With SevenNet-0 (machine-learned potential), we obtain for neutral V_As (next to 2 Al and 2 In) in In₃Al₂P₂As₃ in Imm2 (relative to the pure elements, supercell of 30 atoms) a formation enthalpy of 2.1 eV.